{"compound": "pristine Ru(0001)", "system": "band of the Ru-O stretch of O bonded to Ru (one mode per cell) at the reacting site after the step RuO4 → RuO3* + O*, cell area 1.0 nm²", "method": "GGA-PBEsol", "remark": "not checked against measurements; the product may have lower forms", "IR intensity per cell with the field normal to the surface [km/mol]": 68}
{"compound": "hydroxylated α-cristobalite SiO2(101) (single silanols, 4.9 OH/nm²)", "system": "band of the bend of OH bonded to Si (the higher in wavenumber of 2 such; one mode per cell) at the reacting site after the step B-O-H* + HfCl4 → B-O-HfCl3* + HCl (earlier: BCl3 binds at O-H and loses Cl as HCl, then H2O replaces the grafted group's Cl with OH, releasing HCl (twice)), cell area 1.6 nm²", "method": "rev-vdW-DF2", "remark": "not checked against measurements; the product may have lower forms", "IR intensity per cell with the field normal to the surface [km/mol]": 12}
{"compound": "Si(100)-(2×1), with one H on each dimer atom", "system": "band of the wag of H bonded to Ru and Si (one mode per cell) at the reacting site after the step Si-H* + Ru(EtCp)(dmpd) → Si-Ru(EtCp)* + Hdmpd (dmpd = 2,4-dimethylpentadienyl), 1.2 nm² cell", "method": "GGA-PBEsol", "remark": "not checked against measurements; the product may have lower forms", "IR intensity per cell with the field normal to the surface [km/mol]": 3.0}
{"compound": "pristine Ir(111)", "system": "band of the rock of CH3 bonded to C (mixed with the wag of CH2 bonded to C and Zn; the 2nd highest in wavenumber of 3 such; one mode per cell) at the reacting site after the step ZnEt2 → ZnEt* + Et*, cell area 1.0 nm²", "method": "GGA-PBEsol", "remark": "not checked against measurements; the product may have lower forms", "IR intensity per cell with the field normal to the surface [km/mol]": 41}
{"compound": "amorphous InGaZnO4 with 6.9 OH per nm²", "system": "band of the O-H stretch of hydrogen-bonded OH bonded to Ga and In (the higher in wavenumber of 2 such; one mode per cell) at the reacting site after the step O-H* + MoO2Cl2 → O-MoO2Cl* + HCl, 1.2 nm² cell", "method": "GGA-PBEsol", "remark": "not checked against measurements; one small patch, and a learned potential made the glass; the product may have lower forms; rough, from few k-points", "sum of the two in-plane components of the infrared intensity per cell [km/mol]": 2000}
{"compound": "hydroxylated α-Al2O3(1-102), with 4.1 terminal OH and 4.1 bridging OH per nm²", "system": "band of the bend of OH bonded to Al and Hf (the higher in wavenumber of 2 such; one mode per cell) at the reacting site after the step O-H* + HfCl4 → O-HfCl3* + HCl, 1.2 nm² cell", "method": "rev-vdW-DF2", "remark": "not checked against measurements; the product may have lower forms", "IR intensity per cell with the field normal to the surface [km/mol]": 31}
{"compound": "β-phase Si3N4 (0001) surface with areal densities of 6.0 NH2/nm² and 6.0 NH/nm²", "system": "band of the twist of NH2 bonded to two Si (mixed with the Mo-N stretch of N bonded to Mo and Si; one mode per cell) at the reacting site before the step N-MoF5* + N2H4 → N-MoF4(NHNH2)* + HF (earlier: MoF6 binds at N-H and loses F as HF; one surface proton had also moved), cell area 1.5 nm²", "method": "rev-vdW-DF2", "remark": "not checked against measurements", "IR intensity per cell with the field normal to the surface [km/mol]": 11}
{"compound": "pristine Mo(110)", "system": "band of the Al-O stretch of O bonded to Al, C and two Mo (mixed with the rock of CH3 bonded to C; skeletal bend at Mo bonded to Al, 10 Mo and O; the lower in wavenumber of 2 such; one mode per cell) at the reacting site after the step AlMe2(OiPr) → AlMe(OiPr)* + Me*, cell area 1.1 nm²", "method": "r²SCAN+rVV10", "remark": "not checked against measurements; the product may have lower forms", "IR intensity per cell with the field normal to the surface [km/mol]": 0.5}